{"compound": "Zr2PdAuGa2", "space_group": "P-3m1", "system": "2 + 2 superlattice", "method": "HSE", "elastic Debye temperature [K]": 315.5}
{"compound": "ordered Zr0.5Ti0.5Si", "space_group": "Pmn21, orthorhombic", "method": "GGA-PBEsol", "volume [Å³ per atom]": 15.9}
{"compound": "Au3Ag3In2Sb2", "space_group": "Pmm2, orthorhombic", "system": "1 + 1 superlattice", "method": "r²SCAN", "mean distance from Ag to its 9 nearest neighbours [Å]": 2.931}
{"compound": "zinc tin trioxide (ZnSnO3)", "system": "ultrathin sheet, two layers, turned 180°, O over a deeper O", "method": "HSE12s", "calculated band gap [eV]": 0.45}